DFT results

MACE-MPA-0 (machine-learned potential) run on SrPtTeO6 [P312] finished: average volume per atom = 14.8 Å³ per atom